DFT results

[r²SCAN-D4//ωB97X-D3(BJ)] gaseous RhOF⁻, quartet, anion of: fluorooxorhodium (remark: the doublet is spin-contaminated, so the true gap may differ much): relative electronic energy of the doublet state (quartet = 0) = 0.15 eV
[RPBE//r²SCAN+rVV10] amorphous form of AlOF, reaction Al* + F* + Sn(acac)2(g) → Al(acac)* + SnF(acac)(g) at a top Al atom (originally bonded to 4 F and 2 O), in a rebuilt form of the surface, 1.39 nm² cell (remark: not checked against measurements; one site of one small amorphous model): reaction energy of ligand uptake = -0.61 eV
[optB88-vdW on rev-vdW-DF2 geometries] pristine Cu2O(111), ordered monolayer of the phosphonic acid C2H7O3P (R-PO(OH)2 → RPO3H* + H*, R = ethyl, H* on a surface anion), 4.84 molecules per nm², 3 per cell (remark: this kind of calculation missed its lab check; such changes were mostly too negative; a non-stoichiometric surface may be more stable; not every molecule is bonded to the surface; protons moved, so the layer isn't quite the equation's product; includes a rearrangement of the surface): work function shift ΔΦ on coating (vacuum-level step, excluding band bending) = -1.13 eV
[r²SCAN-D4//PBE0-D3(BJ)] gas-phase reaction Ge(NH2)(NMe2)3 → Ge(NMe2)3 + NH2 (remark: not checked against measurements): ΔH_diss(298 K) of the bond = 319.5 kJ/mol
[rev-vdW-DF2] reaction Al(MeCp)(CH3)* → Al(MeCp)* + CH3* on Al/Sc-terminated Al3Sc(111): Al-C separation at the saddle point for the dissociating bond = 2.43 Å, magnitude of the TS imaginary frequency with the slab atoms held fixed = 154 cm-1, net Bader charge of the adsorbate at the transition state = -0.78 e, ZPE(TS) − ZPE(reactant state) = -0.01 eV
[r²SCAN + spin-orbit coupling + Boltzmann transport with a constant relaxation time] IrSn4 in I41/acd, r2SCAN structure (remark: the same calculation in r2SCAN missed its lab check on Hall coefficients for a constant mean free path): normal Hall coefficient at 295 K (low field along a, negative for n-type conduction) = 3.25 ×10⁻¹⁰ m³/C, RH (ordinary, B → 0, B ∥ c, T = 295 K, negative if electron-like) = 6.34 ×10⁻¹⁰ m³/C, ordinary RH at 295 K (low-field limit, directional average, negative if electron-like) = 4.28 ×10⁻¹⁰ m³/C
[RPBE//rev-vdW-DF2] Al(CH3CH(CH2)CH3)2(ad) + TiF4(ad) → Al(CH3CH(CH2)CH3)2F(ad) + TiF3(ad) on γ-TiAl(110) (Al-terminated) (remark: no saddle was found on the path): top of the proposed energy profile, referenced to the individually adsorbed reactants = 0.55 eV
[HSE06] cubic BAs, pair made of H in an interstitial position and As on the B site, in its lowest form at each charge (remark: not checked against measurements): P_min (q = 0), lowest principal value of the elastic dipole tensor Pij (P > 0 for expansion) = 15.2 eV, intermediate eigenvalue of the elastic dipole tensor in charge state 0 (positive for lattice expansion) = 19.4 eV, P1 in the 0 charge state (elastic dipole principal values ordered P1 ≥ P2 ≥ P3, positive for dilatation of the crystal) = 19.4 eV